compound; space group; system; theory; result
ordered Cd0.1Zn0.9; Amm2; +0.75% biaxial strain in the (001) plane; r²SCAN; "longest distance from Zn to its first shell of neighbours 3.095 Å; strain normal to the (001) plane -0.814 %"
ZnCd2MgTe4; Cm; -1% uniaxial strain along [001]; PBE; "longest distance from Zn to its first shell of neighbours 2.734 Å; mean transverse strain 0.321 %"
H2ZnSO5; P-1; -2.4% biaxial strain in the (100) plane; r²SCAN; "longest distance from Zn to its first shell of neighbours 2.204 Å; strain normal to the (100) plane 2.014 %"
K4ZnP2; C2221; +4.5% biaxial strain in the (001) plane; r²SCAN; "longest distance from Zn to its first shell of neighbours 2.196 Å; strain normal to the (001) plane -2.513 %"
Zn3FeC4; Immm; at 12 GPa; PBEsol; "longest distance from Zn to its first shell of neighbours 2.792 Å; change in volume -6.247 %"
ZnAl2ZrN4; Pm; at 9 GPa; PBEsol; "longest distance from Zn to its first shell of neighbours 1.996 Å; change in volume -4.656 %"
zinc metasilicate; Imm2; -1% uniaxial strain along [010]; PBE; "longest distance from Zn to its first shell of neighbours 2.046 Å; mean transverse strain 0.176 %"
CdZnW2O8; P2; +3% uniaxial strain along [010]; LDA; "longest distance from Zn to its first shell of neighbours 2.313 Å; mean transverse strain -0.941 %"
caesium tetrabromozincate; Pnma; +1.5% uniaxial strain along [010]; r²SCAN; longest distance from Zn to its first shell of neighbours 2.413 Å
ZnCdMg6Se8; Cmmm; +1% biaxial strain in the (100) plane; LDA; "longest distance from Zn to its first shell of neighbours 2.719 Å; strain normal to the (100) plane -0.599 %"
ordered Mg0.2Zn0.8O; Cm; -2.4% biaxial strain in the (100) plane; PBE; "longest distance from Zn to its first shell of neighbours 2.000 Å; strain normal to the (100) plane 2.535 %"
Zn2Cd3Mg3S8; C2/m; at 6 GPa; PBE; "longest distance from Zn to its first shell of neighbours 2.550 Å; change in volume -6.577 %"